amorphous In-Ga-Zn oxide (In:Ga:Zn = 4:1:1), In atom (bonded to 6 O at 2.11 to 2.32 Å), defect-free, quenched sample 3; HSE06 on r2SCAN geometries (remark: such values missed their lab check, which had only other elements; a learned potential made the glass); ¹¹⁵In NQCC (C_Q) -225 MHz
amorphous InGaZnO_x (In/Ga/Zn molar ratio 4/2/3), In atom (bonded to 5 O; 3.14 Å from the defect) at interstitial H (charge -1; as H on metal; nearest metals In at 1.7 Å, In at 2.4 Å, In at 3.1 Å, Zn at 3.3 Å and Zn at 3.6 Å); DFT (r2SCAN) (remark: such values missed their lab check, which had only other elements; a learned potential made the glass; usually not the lowest form at this charge; the sign means little, as η is near 1); ¹¹⁵In NQCC (C_Q) -316 MHz; ηQ 0.98
amorphous InGaZnO4, In atom (bonded to 6 O; 3.05 Å from the defect) at interstitial H (charge +1; as a hydroxyl; nearest metals Zn at 2.4 Å, Ga at 2.5 Å, In at 2.8 Å, In at 2.9 Å and Zn at 2.9 Å); HSE06 on r2SCAN geometries (remark: such values missed their lab check, which had only other elements; a learned potential made the glass; includes a lasting rearrangement of the glass; the sign means little, as η is near 1); ¹¹⁵In NQCC (C_Q) -144 MHz
amorphous InGaZnO_x (In/Ga/Zn molar ratio 3/2/1), In atom (bonded to 5 O; 3.81 Å from the defect) at an O vacancy holding one H (charge -1; as H on metal; the missing O was bonded to 3 In and 1 Ga; nearest metals Ga at 2.0 Å, In at 2.3 Å, In at 2.3 Å, In at 2.8 Å and Zn at 3.5 Å); LAK on r2SCAN geometries (remark: such values missed their lab check, which had only other elements; a learned potential made the glass; it may ionize in a larger cell; metals trap two of the electrons, and in HSE06 such forms are almost never as stable as charge +1; includes a lasting rearrangement of the glass); ¹¹⁵In NQCC (C_Q) -222 MHz
amorphous In-Ga-Zn oxide (In:Ga:Zn = 3:1:2), In atom (bonded to 5 O; 2.84 Å from the defect) at an O vacancy holding one H (charge -1; as H on metal; the missing O was bonded to 2 In and 2 Zn; nearest metals In at 1.3 Å, In at 1.7 Å, In at 2.8 Å, Zn at 3.8 Å and Ga at 3.8 Å); DFT (r2SCAN) (remark: such values missed their lab check, which had only other elements; a learned potential made the glass; metals trap two of the electrons, and in HSE06 such forms are almost never as stable as charge +1); ¹¹⁵In NQCC (C_Q) 436 MHz; ηQ 0.32
amorphous InGaZnO_x (In/Ga/Zn molar ratio 5/1/3), In atom (bonded to 5 O; 3.51 Å from the defect) at interstitial H (charge -1; as a hydroxyl; nearest metals In at 2.4 Å, In at 2.6 Å, In at 2.6 Å, Ga at 2.7 Å and In at 3.0 Å); HSE06 on r2SCAN geometries (remark: such values missed their lab check, which had only other elements; a learned potential made the glass; the structure isn't a minimum in HSE06; it may ionize in a larger cell; metals trap two of the electrons, and in HSE06 such forms are almost never as stable as charge +1); ¹¹⁵In NQCC (C_Q) -216 MHz
amorphous InGaZnO_x (In/Ga/Zn molar ratio 5/1/6), In atom (bonded to 5 O; to 6 O without the defect; 3.68 Å from the defect) at an O vacancy (charge +2; the missing O was bonded to 1 In, 1 Ga and 1 Zn; nearest metals Zn at 2.4 Å, Ga at 2.7 Å, In at 2.8 Å, Zn at 3.2 Å and Zn at 3.3 Å); DFT (r2SCAN) (remark: such values missed their lab check, which had only other elements; a learned potential made the glass); ¹¹⁵In NQCC (C_Q) 141 MHz; ηQ 0.46
amorphous In-Ga-Zn oxide (In:Ga:Zn = 2:2:1), In atom (bonded to 6 O; 3.94 Å from the defect) at interstitial H (charge -1; as H on metal; nearest metals Zn at 1.9 Å, In at 1.9 Å, In at 2.1 Å, In at 3.2 Å and In at 3.3 Å); HSE06 on r2SCAN geometries (remark: such values missed their lab check, which had only other elements; a learned potential made the glass; usually not the lowest form at this charge); ¹¹⁵In NQCC (C_Q) -108 MHz
amorphous InGaZnO_x (In/Ga/Zn molar ratio 2/1/1), In atom (bonded to 4 O at 2.05 to 2.12 Å), pristine, quenched model 5; DFT (r2SCAN) (remark: such values missed their lab check, which had only other elements; a learned potential made the glass); ¹¹⁵In NQCC (C_Q) -317 MHz; ηQ 0.82
amorphous InGaZnO_x (In/Ga/Zn molar ratio 3/1/1), In atom (bonded to 5 O; 3.06 Å from the defect) at an O vacancy holding one H (charge +1; as H on metal; the missing O was bonded to 2 In and 1 Zn; nearest metals In at 1.8 Å, Zn at 1.9 Å, In at 2.1 Å, In at 3.3 Å and Zn at 3.4 Å); LAK on r2SCAN geometries (remark: such values missed their lab check, which had only other elements; a learned potential made the glass; includes a lasting rearrangement of the glass; the sign means little, as η is near 1); ¹¹⁵In NQCC (C_Q) -95 MHz
non-crystalline In-Zn oxide of metal composition In:Zn = 1:1, In atom (bonded to 6 O; 3.85 Å from the defect) at interstitial H (charge -1; as a hydroxyl; nearest metals Zn at 2.3 Å, In at 2.5 Å, In at 2.6 Å, In at 2.8 Å and In at 2.8 Å); DFT (r2SCAN) (remark: such values missed their lab check, which had only other elements; a learned potential made the glass; metals trap two of the electrons, and in HSE06 such forms are almost never as stable as charge +1; includes a lasting rearrangement of the glass); ¹¹⁵In NQCC (C_Q) 101 MHz; ηQ 0.54
amorphous In-Ga oxide (In:Ga = 1:1), In atom (bonded to 6 O; 2.66 Å from the defect) at interstitial H (charge +1; as a hydroxyl; nearest metals In at 2.7 Å, In at 2.7 Å, Ga at 2.8 Å, In at 2.8 Å and In at 2.9 Å); DFT (r2SCAN) (remark: such values missed their lab check, which had only other elements; a learned potential made the glass; includes a lasting rearrangement of the glass); ¹¹⁵In NQCC (C_Q) -220 MHz; ηQ 0.83
amorphous InGaZnO_x (In/Ga/Zn molar ratio 1/3/2), In atom (bonded to 6 O; 3.35 Å from the defect) at interstitial H (charge -1; as a hydroxyl; nearest metals Zn at 2.6 Å, Ga at 2.6 Å, Ga at 2.7 Å, In at 3.3 Å and In at 3.3 Å); HSE06 on r2SCAN geometries (remark: such values missed their lab check, which had only other elements; a learned potential made the glass; metals trap two of the electrons, and in HSE06 such forms are almost never as stable as charge +1); ¹¹⁵In NQCC (C_Q) 320 MHz
amorphous form of In2O3, In atom (bonded to 5 O; 3.79 Å from the defect) at interstitial H (charge -1; as H on metal; nearest metals In at 1.8 Å, In at 1.9 Å, In at 2.8 Å, In at 2.9 Å and In at 3.5 Å); DFT (r2SCAN) (remark: such values missed their lab check, which had only other elements; a learned potential made the glass; usually not the lowest form at this charge); ¹¹⁵In NQCC (C_Q) 92 MHz; ηQ 0.21
amorphous InGaZnO_x (In/Ga/Zn molar ratio 1/1/4), In atom (bonded to 6 O at 2.18 to 2.38 Å), pristine, quenched model 2; DFT (r2SCAN) (remark: such values missed their lab check, which had only other elements; a learned potential made the glass); ¹¹⁵In NQCC (C_Q) 235 MHz; ηQ 0.25
amorphous InGaZnO_x (In/Ga/Zn molar ratio 10/1/1), In atom (bonded to 6 O at 2.10 to 2.28 Å), pristine, quenched model 2; DFT (r2SCAN) (remark: such values missed their lab check, which had only other elements; a learned potential made the glass); ¹¹⁵In NQCC (C_Q) 79 MHz; ηQ 0.60